{"formula": "TiMnO4", "sg": "P2/c, no. 13", "case": "neutral Mn vacancy (VMn), 24-atom cell", "xc": "r²SCAN+rVV10", "remark": "not the ground state", "net magnetic moment of the simulation cell (spin only) [μ_B]": 5, "maximum spin magnetic moment on a single atom [μ_B]": 2.474}
{"formula": "Ba2RuInO6", "sg": "Fm-3m, no. 225", "case": "substitutional Cd on the In site (CdIn), 1 in 4", "xc": "DFT-PBEsol", "remark": "not the ground state", "net magnetic moment of the simulation cell (spin only) [μ_B]": 11, "maximum spin magnetic moment on a single atom [μ_B]": 1.596}
{"formula": "Cd3Zn2Se4Te", "sg": "R3m, no. 160", "case": "neutral Zn vacancy (VZn) (next to 4 Se), 40-atom cell", "xc": "DFT-PBEsol", "remark": "doubtful: the moment doesn't fit the electron count, so bands are partly filled on this k-mesh", "net magnetic moment of the simulation cell (spin only) [μ_B]": 0.820, "maximum spin magnetic moment on a single atom [μ_B]": 0.139}
{"formula": "InAl3P4", "sg": "P-4m2, no. 115", "case": "substitutional Sn on the In site (SnIn), 1 in 4", "xc": "DFT (LDA)", "remark": "doubtful", "net magnetic moment of the simulation cell (spin only) [μ_B]": 0.000, "maximum spin magnetic moment on a single atom [μ_B]": 0.000}
{"formula": "Ba2LaRuO6", "sg": "P-1", "case": "Co substituting for Ru, 1 in 4", "xc": "DFT-PBEsol", "remark": "not the ground state; doubtful: the moment doesn't fit the electron count, so bands are partly filled on this k-mesh", "net magnetic moment of the simulation cell (spin only) [μ_B]": 9.202, "maximum spin magnetic moment on a single atom [μ_B]": 1.472}
{"formula": "AgVF6", "sg": "C2/m, no. 12", "case": "neutral Ag vacancy (Vac_{Ag}), 32-atom cell", "xc": "DFT (r2SCAN)", "net magnetic moment of the simulation cell (spin only) [μ_B]": 1, "maximum spin magnetic moment on a single atom [μ_B]": 0.277}
{"formula": "NbCl2BrI", "sg": "Immm, no. 71", "case": "neutral I vacancy (VI), 30-atom cell", "xc": "vdW-DF-cx", "net magnetic moment of the simulation cell (spin only) [μ_B]": 0.997, "maximum spin magnetic moment on a single atom [μ_B]": 0.198}
{"formula": "Mg3Zn3Se4Te2", "sg": "P3m1, no. 156", "case": "substitutional Bi on the Te site (BiTe) (site 1 of 2), 1 in 6", "xc": "DFT (LDA)", "remark": "doubtful: the moment doesn't fit the electron count, so bands are partly filled on this k-mesh", "net magnetic moment of the simulation cell (spin only) [μ_B]": 0.554, "maximum spin magnetic moment on a single atom [μ_B]": 0.240}
{"formula": "Ga6Al2N3As5", "sg": "P1, no. 1", "case": "substitutional O on the N site (ON) (site 2 of 3), 1 in 6", "xc": "TM", "remark": "doubtful", "net magnetic moment of the simulation cell (spin only) [μ_B]": 0.190, "maximum spin magnetic moment on a single atom [μ_B]": 0.007}
{"formula": "La2W2O9", "sg": "P-1", "case": "Bi substituting for W (5-fold site), 1 in 4", "xc": "DFT (r2SCAN)", "net magnetic moment of the simulation cell (spin only) [μ_B]": 1, "maximum spin magnetic moment on a single atom [μ_B]": 0.527}
{"formula": "Rb2NiCl5", "sg": "I4mm", "case": "S substituting for Cl (site 2 of 2), 1 in 20", "xc": "r²SCAN+rVV10", "net magnetic moment of the simulation cell (spin only) [μ_B]": 5, "maximum spin magnetic moment on a single atom [μ_B]": 0.850}
{"formula": "CaNi2RuO6", "sg": "R3, no. 146", "case": "neutral He interstitial (He_{i}), 40-atom cell", "xc": "hybrid DFT (HSE06)", "net magnetic moment of the simulation cell (spin only) [μ_B]": 24, "maximum spin magnetic moment on a single atom [μ_B]": 1.882}
{"formula": "ZrSn2Se6", "sg": "P-3m1, no. 164", "case": "substitutional Sb on the Se site (SbSe) (site 3 of 3), 1 in 24", "xc": "r²SCAN+rVV10", "remark": "doubtful: the moment doesn't fit the electron count, so bands are partly filled on this k-mesh", "net magnetic moment of the simulation cell (spin only) [μ_B]": 0.778, "maximum spin magnetic moment on a single atom [μ_B]": 0.140}
{"formula": "rhombohedral β-CuCNS", "case": "substitutional Cd on the Cu site (CdCu), 6.25% Cd", "xc": "BLYP", "net magnetic moment of the simulation cell (spin only) [μ_B]": 1, "maximum spin magnetic moment on a single atom [μ_B]": 0.270}
{"formula": "HfSn2S6", "case": "Bi substituting for Sn in a sheet, 1 in 8", "xc": "DFT-PBEsol", "remark": "doubtful", "net magnetic moment of the simulation cell (spin only) [μ_B]": 0.500, "maximum spin magnetic moment on a single atom [μ_B]": 0.043}
{"formula": "MoIn2SbO8", "sg": "Cmmm, no. 65", "case": "neutral O vacancy (VO) (next to 1 Mo), 24-atom cell", "xc": "optPBE-vdW", "remark": "not the ground state", "net magnetic moment of the simulation cell (spin only) [μ_B]": 1.966, "maximum spin magnetic moment on a single atom [μ_B]": 0.779}